HSE06 predicts that β-gallium sesquioxide [No. 12] (4-coordinated O lattice site) has a nearest-neighbor O–Ga distance of 1.87 angstrom, a radial force constant of the shortest O–Ga pair of 9.9 eV/Å², a 2nd shortest O-Ga interatomic distance around O of 2.01 angstrom, a radial O–Ga force constant k_r (2nd closest neighbouring Ga atom) of 3.1 eV/Å², an O–Ga distance (3rd to 4th nearest Ga atoms) of 2.08 angstrom and a spring constant for stretching between oxygen and the 3rd to 4th closest gallium atoms of 0.8 eV/Å².